DFT results

* BaSi (space group Pnma, No. 62): r2SCAN meta-GGA density of states within about 0.4 eV of the Fermi level 0.351 states/eV per atom